{"compound": "Hf3PtS8", "space_group": "P2/m", "method": "r²SCAN+D3(BJ)", "a [angstrom]": 8.335, "b-axis lattice constant [angstrom]": 3.607, "lattice parameter c [angstrom]": 8.628, "mass density [g cm⁻³]": 6.323, "mean nearest-neighbour (NN) spacing [angstrom]": 2.486, "lattice parameter β (conventional cell) [°]": 92.10}
{"compound": "L12 MnPt3", "space_group": "Pm-3m", "system": "Si substituting for Pt, 1 in 24", "method": "DFT-PBEsol", "remark": "doubtful", "density of electronic states g(E) within roughly 0.4 eV on either side of the Fermi level [states/eV per atom]": 0.674}
{"compound": "NbS", "space_group": "P3m1", "system": "fluorine replacing sulfur (F_{S}), 1 in 18", "method": "DFT-r2SCAN", "a [angstrom]": 3.282, "lattice parameter c [angstrom]": 3.340, "average distance from the impurity site to the 6 nearest atoms [angstrom]": 2.586, "volumetric strain based on volume per atom [%]": -0.319}
{"compound": "rock-salt NpAs", "system": "(001) surface, 14.3 Å film", "method": "PBEsol+SOC", "calculated bandgap [eV]": 0.00}
{"compound": "FeCoNiGa", "space_group": "I-4m2", "system": "Au substituting for Co, 1 in 8", "method": "AM05", "remark": "doubtful: it includes the strain energy of another functional's geometry", "ΔE_sub [eV]": 1.01}
{"compound": "Co3NiSiGe", "space_group": "Pmn21", "system": "(100) surface, 3.7 Å film", "method": "DFT-HSE06", "net magnetic moment μ [μ_B/atom]": 0.86}
{"compound": "Sn3GeS6SeTe", "space_group": "Cm", "method": "DFT-PBEsol", "mass density [g cm⁻³]": 4.861, "mean nearest-neighbour (NN) spacing [angstrom]": 2.534, "a [angstrom]": 12.57, "b-axis lattice constant [angstrom]": 7.616, "lattice parameter c [angstrom]": 7.189, "lattice parameter β (conventional cell) [°]": 124.8}
{"compound": "Ba4PI5", "space_group": "C2/m", "method": "HSE12s", "calculated minimum direct band gap [eV]": 2.420}
{"compound": "In2GaAlAs4", "space_group": "I-42m", "method": "TASK", "calculated largest gap near E_F [eV]": 1.431, "calculated ε(lowest unoccupied) − ε(highest occupied) [eV]": 1.431}
{"compound": "ordered Sn1.5Ge1.5N4", "space_group": "Imm2", "method": "rev-vdW-DF2", "remark": "doubtful: it includes the strain energy of another functional's geometry", "formation energy [eV per atom]": 0.07}
{"compound": "SrIn2SnO6", "space_group": "R3", "method": "DD-PBE0", "calculated largest gap near E_F [eV]": 3.658, "calculated ε(lowest unoccupied) − ε(highest occupied) [eV]": 3.658}
{"compound": "SrV3O8", "space_group": "C2/m", "method": "rev-vdW-DF2+SOC", "density of electronic states g(E) within roughly 0.4 eV on either side of the Fermi level [states/eV per atom]": 0.313, "highest spin magnetic moment among all atomic sites [μB]": 0.830, "maximum absolute m_orb over all atomic sites [μB]": 0.041}
{"compound": "LaTa2Ir2", "space_group": "I4/mmm", "method": "optB88-vdW", "density of electronic states g(E) within roughly 0.4 eV on either side of the Fermi level [states/eV per atom]": 0.621}
{"compound": "Cu2GeS3", "space_group": "Imm2", "system": "Sn substituting for Ge, 1 in 5", "method": "DFT-PBEsol", "ΔE_sub [eV]": 0.03}
{"compound": "NiAlGe", "space_group": "F-43m", "system": "cobalt replacing nickel (Co_{Ni}), 1 in 8", "method": "DFT-HSE06", "density of electronic states g(E) within roughly 0.4 eV on either side of the Fermi level [states/eV per atom]": 0.290}
{"compound": "BaSrTaNbO6", "space_group": "F-43m", "method": "DFT-PBEsol", "remark": "doubtful: two programs disagree under PBEsol", "reflectance at 589 nm [%]": 3.192, "index of refraction n for 589 nm light": 0.977, "k (589 nm)": 0.358, "k (193 nm)": 1.472}
{"compound": "Cs2SnHg2Te4", "space_group": "P-1", "system": "neutral missing mercury atom (V_{Hg}), 36-atom cell", "method": "DFT-PBEsol", "remark": "doubtful: a reported test of magnetic order or of stability may not show what is said of it", "max. displacement of host atoms [angstrom]": 1.464}
{"compound": "Mg3Cd2HgS6", "space_group": "Cm", "system": "Au substituting for Cd (site 2 of 2), 1 in 6", "method": "DFT-PBEsol", "net spin magnetic moment per cell [μB]": 0.999, "highest spin magnetic moment among all atomic sites [μB]": 0.226}
{"compound": "Ti4FeZn", "space_group": "P4/mmm", "method": "DFT-r2SCAN", "density of electronic states g(E) within roughly 0.2 eV on either side of the Fermi level [states/eV per atom]": 0.610}
{"compound": "MnGeCl4", "space_group": "C2/m", "method": "DFT (LDA)", "highest spin magnetic moment among all atomic sites [μB]": 4.768}
{"compound": "InGaSe3", "space_group": "C2/m", "system": "sheet, 2 layers", "method": "r²SCAN+D3(BJ)", "remark": "doubtful", "reciprocal of the direction-averaged inverse hole effective mass [mₑ]": 1.756}
{"compound": "BaPt4B4", "space_group": "I4/m", "system": "gallium replacing boron (Ga_{B}), 1 in 12", "method": "DFT-PBEsol", "ΔE_sub [eV]": 0.29}
{"compound": "MoCo2Al", "space_group": "P4/mmm", "system": "(110) surface, 7.6 Å film", "method": "DFT-PBEsol", "density of electronic states g(E) within roughly 0.2 eV on either side of the Fermi level [states/eV per atom]": 1.006}
{"compound": "CrRh2", "system": "thin film exposing the (001) face, about 11 Å thick, with W for the outermost Cr", "method": "DFT-PBEsol", "calculated bandgap [eV]": 0.00}